Computed values

Q: What does r²SCAN give for orthorhombic Al₆Mn₆Lu [Imm2]?
A: The E_f is -0.30 eV per atom.